In3Ir(010) slab (Pnma), 12.5 Å thick layer | SCAN+rVV10 | E_vac − EF: 4.0 eV
B6ScV2(10-10) slab (P6/mmm), 13.6 Å thick layer | r2SCAN+D3(BJ)-ATM | E_vac − EF: 5.5 eV
LiO3Re(11-20) slab (R3c), 10.1 Å thick layer | HSE12 | E_vac − EF: 5.1 eV
AgAu4Ni(110) slab (P4/mmm), 8.1 Å thick layer | hybrid DFT (HSE06) | E_vac − EF: 4.8 eV
BaMg3(110) slab (Fm-3m), 16.5 Å thick layer | vdW-DF-cx | E_vac − EF: 1.4 eV
NbRu3(0001) slab (P63/mmc), 8.7 Å thick layer | rev-vdW-DF2 | E_vac − EF: 4.9 eV
Ag2Ga4Sc3(010) slab (C2/m), 8.8 Å thick layer | DFT (r2SCAN) | E_vac − EF: 4.2 eV
As4In5P(100) slab (I4/mmm), 6.0 Å thick layer | r2SCAN+SOC | E_vac − EF: 4.7 eV
CoNi2Si4Ti2(11-20) slab (P3m1), 5.8 Å thick layer | hybrid DFT (HSE06) | E_vac − EF: 4.4 eV
Pt3Sb2(110) slab (Ibam), 11.1 Å thick layer | HSE03 | E_vac − EF: 4.6 eV
Si6TiV2(001) slab (C222), 6.4 Å thick layer | hybrid DFT (HSE06) | E_vac − EF: 4.0 eV
Y4Ga2O (I4/mmm), (100) surface, 9.0 Å film | DFT (LDA) (remark: doubtful: the cells may differ in a second way, such as a distortion that only some of them made, so their differences needn't come from the stated change) | E_vac − EF: 2.9 eV